Simulation summary

With HSE06, we obtain for hydrogen interstitial near the heterointerface of an amorphous SiO₂ film on amorphous InGaZnO₄ (amorphous SiO₂ layer, 5.7 Å away from interface 1, bonded to 1 oxygen when the charge is +1 and to 1 silicon when it is -1, Fermi level at the top of the valence band of amorphous InGaZnO₄, with respect to H₂ molecules) (remark: one site in one model; its depth differs with its charge; not checked against measurements) a defect formation energy in charge state +1 of -2.46 eV.

Calculations on an interstitial O₂ molecule in amorphous In-Ga-Zn oxide (In:Ga:Zn = 5:1:6) (at a site beside a void where it rests at charge 0 as a triplet O2 molecule, with O bonded to In at 2.64 Å, and O bonded to Zn at 2.29 Å, Zn at 2.38 Å, Fermi level at the conduction band minimum, against O2 gas) with r2SCAN (remark: a learned potential made the glass; not checked against measurements, and a related check on crystals missed; without dispersion; one site in one model; includes a lasting rearrangement of the glass) yield a formation energy in charge state -1 of 0.40 eV and a formation energy in charge state -2 of -0.05 eV.

Calculations on H interstitial in amorphous In-Ga-O (In:Ga = 3:1) (site average, EF at the conduction-band edge, referenced to ½H₂) with HSE06 (remark: a learned potential made the glass; not checked against measurements) yield a formation energy in charge state +1 of -0.95 eV.

Calculations on MoCp2 adsorbed on Mo/Si-terminated tetragonal MoSi2(110) with optB88-vdW//rev-vdW-DF2 (remark: the same calculation in rev-vdW-DF2 missed its lab check) yield a formation energy referenced to solid Mo and gas-phase CH₄ and H₂ of 9.79 eV.

With optB88-vdW//rev-vdW-DF2, we obtain for CH2C(O)CHCC adsorbed on Sc/Si-terminated ScSi(010) (axes c < a < b) (remark: the same calculation in rev-vdW-DF2 missed its lab check) a formation energy relative to CH₄(g), H₂O(g) and H₂(g) of 4.77 eV.

With HISS, we obtain for an N vacancy near the interface of amorphous Al2O3 on amorphous Si3N4 (0.2 Å into the amorphous Si3N4 from interface 2, at a site bonded to 2 Al + 2 Si, Fermi level at the VBM of amorphous Si3N4, against N2 molecules) (remark: one site in one model; the defect moves or rebonds away from this site; includes a wider rearrangement of the stack; not checked against measurements) a defect formation energy in charge state +2 of 0.70 eV.

With r2SCAN+rVV10//rev-vdW-DF2, we obtain for CH₂C(C)C(CH₂)O(ads) on Ru(101̄1) (remark: the same calculation in rev-vdW-DF2 missed its lab check) a formation energy relative to CH₄(g), H₂O(g) and H₂(g) of 4.34 eV.

Calculations on CH3C(CH3)NCCH3 adsorbed on Al-terminated θ-CuAl2(001) with r2SCAN+rVV10//rev-vdW-DF2 (remark: the same calculation in rev-vdW-DF2 missed its lab check) yield a formation energy relative to CH₄(g), NH₃(g) and H₂(g) of 4.25 eV.

Calculations on CHCC(O)CCHCHC(ads) on Ir(111) with RPBE//rev-vdW-DF2 (remark: the same calculation in rev-vdW-DF2 missed its lab check) yield a formation energy relative to CH₄(g), H₂O(g) and H₂(g) of 10.15 eV.

Calculations on missing O atom near the interface of amorphous HfO₂ with amorphous InGaZn₄O₇ (site with 1 Ga and 3 Zn neighbors in amorphous InGaZn₄O₇, 2.7 Å away from interface 1, electron chemical potential at the a-InGaZn₄O₇ VBM, with respect to O₂ molecules) with HSE06 (remark: one site in one model; not checked against measurements) yield a defect formation energy in charge state +1 of 1.71 eV and a defect formation energy in charge state 0 of 3.89 eV.

With RPBE//rev-vdW-DF2, we obtain for SiC on Al/Sc-terminated Al₃Sc(111) (remark: the same calculation in rev-vdW-DF2 missed its lab check) a formation energy relative to CH₄(g), SiH₄(g) and H₂(g) of 2.35 eV.

With optB88-vdW//rev-vdW-DF2, we obtain for iPr-amd adsorbed on Si-terminated CoSi2(111) (iPr-amd: N,N'-diisopropylacetamidinate) (remark: the same calculation in rev-vdW-DF2 missed its lab check) a formation energy relative to CH₄(g), NH₃(g) and H₂(g) of 5.13 eV.

With DD-PBE0, we obtain for interstitial F in a-InGaZnO₄ at a reduced density of 4.75 g/cm³ (fluoride when the charge is -1, with F bonds of 2.19 Å to Zn, 2.22 Å to In and 2.37 Å to a second Zn, Fermi level at the CB minimum, μ_F taken from ½F₂) (remark: a learned potential made the glass; not checked against measurements; one site in one model) a formation energy in charge state -1 of -4.04 eV.

Calculations on missing O atom near the interface of a HfSiO₄ film on Si(001) (0.4 Å into the amorphous HfSiO4 from interface 1, the upper (001) face of Si against HfSiO4, at a site bonded to 1 Hf + 1 Si, Fermi level at the VBM of Si, against O2 molecules) with HSE06 (remark: one site in one model; not checked against measurements) yield a defect formation energy in charge state +1 of 4.84 eV and a defect formation energy in charge state 0 of 4.80 eV.

Calculations on an interstitial O₂ molecule in amorphous In-Ga-Zn oxide (In:Ga:Zn = 4:1:1) (site adjoining a void, optimized at q = 0 to O₂ of spin multiplicity 3, one O with a 2.33 Å bond to Zn, the other with no M–O bond, εF at the CBM, chemical potential from O₂ gas) with r2SCAN (remark: a learned potential made the glass; not checked against measurements, and a related check on crystals missed; without dispersion; one site in one model) yield a formation energy in charge state 0 of 0.60 eV, a formation energy in charge state -1 of 0.47 eV and a formation energy in charge state -2 of 0.21 eV.

With rev-vdW-DF2, we obtain for SiCl(ads) on W(110) (remark: this method missed its lab check; some starts fell apart, so it may be short-lived) a formation energy relative to SiH₄(g), HCl(g) and H₂(g) of -2.58 eV.

With RPBE//rev-vdW-DF2, we obtain for Rh(acac)(CO) adsorbed on the Rh(211) surface (acac: acetylacetonate) (remark: the same calculation in rev-vdW-DF2 missed its lab check) a formation energy w.r.t. Rh(s) + CH₄(g) + H₂O(g) + H₂(g) of 7.38 eV.

With r2SCAN, we obtain for an interstitial O₂ molecule in amorphous In-Ga-Zn oxide (In:Ga:Zn = 2:1:1) (at a site beside a void where it rests at charge 0 as a triplet O2 molecule, with O bonded to In at 2.54 Å, In at 2.57 Å, and O bonded to no metal, Fermi level at the conduction band minimum, against O2 gas) (remark: a learned potential made the glass; not checked against measurements, and a related check on crystals missed; without dispersion; one site in one model) a formation energy in charge state 0 of 1.29 eV and a formation energy in charge state -1 of 0.49 eV.

With RPBE//rev-vdW-DF2, we obtain for CHCHCHCHCH adsorbed on Ni/Si-terminated NiSi(010) (axes b < a < c) (remark: the same calculation in rev-vdW-DF2 missed its lab check; the surface itself rearranges) a reaction energy of formation from gaseous CH₄ and gaseous H₂ of 6.32 eV.

With optB88-vdW//rev-vdW-DF2, we obtain for BO adsorption on Si-terminated MnP-type RhSi(011), axes ordered b < a < c (remark: the same calculation in rev-vdW-DF2 missed its lab check) a formation energy relative to BH₃(g), H₂O(g) and H₂(g) of -2.10 eV.

Calculations on one added water molecule (whole or as two hydroxyls) in amorphous In-Ga oxide (In:Ga = 1:2) (at a site beside a void where it rests at charge 0 as two hydroxyls, with O bonded to Ga at 1.97 Å, In at 2.20 Å, In at 2.64 Å, and O bonded to Ga at 1.90 Å, Ga at 1.97 Å, Fermi level at the conduction band minimum, against water vapour) with HISS (remark: a learned potential made the glass; not checked against measurements, and a related check on crystals missed; without dispersion; one site in one model) yield a formation energy in charge state 0 of -0.89 eV.

Calculations on CH₂C(O)CC(CH)O(ads) on Mo(110) with RPBE//rev-vdW-DF2 (remark: the same calculation in rev-vdW-DF2 missed its lab check) yield a formation energy relative to CH₄(g), H₂O(g) and H₂(g) of 6.74 eV.

With HSE06 (relaxed in HSE06), we obtain for oxygen interstitial (O_i) in a-In-Ga-Zn-O with In:Ga:Zn = 5:1:3 (at a site where it rests at charge 0 as a peroxide ion, with O bonded to Zn at 2.02 Å, Zn at 2.10 Å, In at 2.23 Å, and O bonded to Zn at 2.00 Å, In at 2.31 Å, Fermi level at the conduction band minimum, against ½O2) (remark: a learned potential made the glass; not checked against measurements, and a related check on crystals missed; one site in one model) a formation energy in charge state 0 of 0.68 eV, a formation energy in charge state -1 of -0.03 eV and a formation energy in charge state -2 of -1.10 eV.

With r2SCAN+rVV10//rev-vdW-DF2, we obtain for the Si-terminated C49-TiSi₂(021) slab (cell edges a < c < b) with adsorbed C₂H₅ (remark: the same calculation in rev-vdW-DF2 missed its lab check) a reaction energy of formation from gaseous CH₄ and gaseous H₂ of 0.41 eV.

With HSE06, we obtain for the nitrogen-on-oxygen substitutional defect in amorphous indium-gallium-zinc oxide (In:Ga:Zn molar ratio of 3:1:1) (O site originally coordinated by Zn (1.92 Å) and two In (2.06, 2.08 Å), EF at the CBM, referenced to ½N₂ and ½O₂) (remark: a learned potential made the glass; not checked against measurements, and a related check on crystals missed; one site in one model) a formation energy in charge state +1 of 5.26 eV and a formation energy in charge state -1 of 3.96 eV.

Calculations on CH3CHC adsorbed on Al-terminated Al3Ta(110) with optB88-vdW//rev-vdW-DF2 (remark: the same calculation in rev-vdW-DF2 missed its lab check) yield a reaction energy of formation from gaseous CH₄ and gaseous H₂ of 2.90 eV.

Calculations on the nitrogen-on-oxygen substitutional defect in amorphous indium-gallium-zinc oxide (In:Ga:Zn molar ratio of 1:1:2) (n-type limit (EF at the CBM), chemical potentials set by ½N₂ and ½O₂, original first shell of the O site: Zn at 1.97 Å, In at 2.12, 2.17 and 2.30 Å) with HISS (remark: a learned potential made the glass; not checked against measurements, and a related check on crystals missed; one site in one model) yield a formation energy in charge state +1 of 6.25 eV and a formation energy in charge state -1 of 3.47 eV.

Calculations on cyclo-[C(CCH₃)CCHCHCH] on Si-terminated NiSi₂(111) with r2SCAN+rVV10//rev-vdW-DF2 (remark: the same calculation in rev-vdW-DF2 missed its lab check) yield a reaction energy of formation from gaseous CH₄ and gaseous H₂ of 8.57 eV.

With optB88-vdW//rev-vdW-DF2, we obtain for CH3C(CH3)CH3 adsorbed on Ru/Si-terminated CsCl-type RuSi(110) (remark: the same calculation in rev-vdW-DF2 missed its lab check) a reaction energy of formation from gaseous CH₄ and gaseous H₂ of 2.13 eV.

With HISS, we obtain for Cl interstitial in amorphous In-Zn-O (In:Zn = 1:3) (at a site where it rests at charge -1 as a chloride ion, with Cl bonded to Zn at 2.51 Å, Zn at 2.53 Å, In at 2.71 Å, Zn at 2.75 Å, Fermi level at the conduction band minimum, against ½Cl2) (remark: a learned potential made the glass; not checked against measurements; one site in one model) a formation energy in charge state -1 of -0.98 eV.

With HISS, we obtain for oxygen interstitial (O_i) in a-In-Ga-Zn-O with In:Ga:Zn = 1:3:2 (relative to (1/2)O₂ with EF at the CB minimum, site whose relaxed q = 0 state is a peroxy group, bonds in Å: first O to Ga 1.89 and In 2.13, second O to Ga 1.93 and In 2.55) (remark: a learned potential made the glass; not checked against measurements, and a related check on crystals missed; one site in one model) a formation energy in charge state 0 of 1.04 eV and a formation energy in charge state -2 of -2.23 eV.

With rev-vdW-DF2, we obtain for CH₂NHC on δ-Ni₂Si(100), Ni-terminated, in the b < a < c axis setting (remark: this method missed its lab check) a formation energy relative to CH₄(g), NH₃(g) and H₂(g) of 3.25 eV.